Computed values

r2SCAN+SOC predicts that the Sc<sub>8</sub>RuCu<sub>2</sub>(110) surface [C2/m] (film 8.9 angstroms in thickness) has a density of states within about 0.2 eV of the Fermi level of 1.066 states/eV per atom.
DFT (PBEsol) gives a neutral Sn-on-Au antisite in AuCu3Sn2Bi2 [P3m1] (32-atom cell) a mean outward shift of the defect site's first shell of neighbours of 0.097 Å and a largest shift of a host atom of 0.145 Å.
PBEsol+D3 gives Cd<sub>2</sub>Hg<sub>2</sub>ZnSe<sub>3</sub>S<sub>2</sub> [Cm] (remark: doubtful: it includes the strain energy of another functional's geometry) an energy of mixing from Cd2Hg2ZnS5 and Cd2Hg2ZnSe5 in the Cm structure of 2.706 meV/atom.
HSE06 hybrid DFT predicts that the neutral N interstitial in TaNb<sub>8</sub> [I4/mmm] (supercell size: 27 atoms) (remark: doubtful) has a density of states within about 0.4 eV of the Fermi level of 0.974 states/eV per atom.
HSE06 hybrid DFT gives the Mg<sub>2</sub>AgAlSe<sub>4</sub>(100) surface [I-42m] (film 5.9 angstroms in thickness) a mean distance to the nearest neighbour of 2.400 Å, a distance between the film's outermost nuclei of 6.158 Å and a shortest distance between two atoms of 2.300 Å.
HISS gives the LaCu<sub>2</sub>GaGe(100) surface [P4/nmm] (film 6.3 angstroms in thickness) a work function of 3.68 eV.
DFT (PBEsol) predicts that a neutral Hf vacancy defect (site 2 of 4) in Hf<sub>4</sub>Ti<sub>2</sub>CN<sub>5</sub> [P1] (24 atoms per supercell, pure elements as reference) has a formation energy of 3.66 eV.
rVV10 gives ZrSn<sub>2</sub>S<sub>2</sub>Se<sub>4</sub> [Cm] a formation energy of -0.68 eV/atom.